trigonal Ti6CO2 in P-31m, trigonal by r2SCAN -> formation energy -1.54 eV/atom
Cs3Ti8O16 in C2/m by r2SCAN -> formation energy -3.06 eV/atom
monoclinic Ce3BiGe4O16 in C2, monoclinic by r2SCAN -> formation energy -2.39 eV/atom
monoclinic Zn2Ta2O7 (zinc tantalum oxide) in C2/m, monoclinic by r2SCANh -> formation energy -2.50 eV/atom